Simulation summary

## NaLi2Sb (Fm-3m), (110) surface, 16.7 Å film
DFT (r2SCAN) results
IP: 3.86 eV

## SiC, substitutional P on the Si site (PSi) in a sheet, 4.17% P
hybrid DFT (HSE06) results
IP: 3.35 eV

## Ag2CdI4 (I-42m), (101) surface, 5.7 Å film
DFT-PBEsol results
IP: 5.97 eV

## (100) SnHg₃S₄ surface (I4̄2m, No. 121), 15.0 Å film
hybrid DFT (HSE06) results
IP: 5.07 eV

## YInSe2 (R3m), (11-20) surface, 6.1 Å film
HISS results
IP: 4.85 eV

## Ba2ThAg2Se5 (C2/m), (010) surface, 6.5 Å film
hybrid DFT (HSE06) results
IP: 4.71 eV

## (100) Hg₃STe₂ surface (I4̄m2, No. 119), 6.7 Å film
LAK results
IP: 5.09 eV

## Ca2AlBiO6 (P21/c), (010) surface, 5.6 Å film
DFT-PBEsol results
IP: 5.19 eV

## (001) CdAs₂ surface (P2₁/c, No. 14), 8.2 Å film
DFT (LDA) results
IP: 4.68 eV

## (112̄0) Sn₂Si₇C surface (R3m, No. 160), 3.8 Å film
DFT (r2SCAN) results
IP: 4.85 eV

## PtPS (P213), (001) surface, 11.6 Å film
TM results
IP: 5.30 eV

## (112̄0) InGa₃N₂As₂ surface (P3m1, No. 156), 7.2 Å film
hybrid DFT (HSE06) results
IP: 5.25 eV